α-As2Te3, interstitial F; r2SCAN+rVV10 (remark: this charge state isn't settled); F–As nearest-neighbour bond length for charge +1: 1.86 Å; F–Te nearest-neighbour bond length for charge -1: 2.54 Å
zinc-blende GaAs (space group F-43m), interstitial F; HSE06; F–As nearest-neighbour bond length for charge +1: 1.90 Å; F–Ga nearest-neighbour bond length for charge -1: 2.23 Å
InAs, interstitial F; HSE06; F–As nearest-neighbour bond length for charge +1: 1.89 Å; F–In nearest-neighbour bond length for charge -1: 2.43 Å
monoclinic As2Se3 (space group P21/c), F on Se's site, on the 4e site with 2 As neighbours at a mean 2.41 Å; r2SCAN+rVV10; F–As nearest-neighbour bond length for charge +1: 1.79 Å; off-center displacement of F (charge state +1): 0.68 Å; F–As nearest-neighbour bond length for charge 0: 1.79 Å; off-center displacement of F (charge state 0): 0.65 Å; F–As nearest-neighbour bond length for charge -1: 1.81 Å; off-center displacement of F (charge state -1): 1.17 Å